Q: What does band alignment in G0W0 (on r²SCAN's bands) give for a (100) slab of Al1 Ga1 Te5 (I-4, No. 82) (against: TiO2)?
A: The G0W0 hole injection barrier from rutile TiO2 is -1.66 eV and the G_0W_0 min(CBO, VBO) vs. rutile TiO2 is -1.66 eV.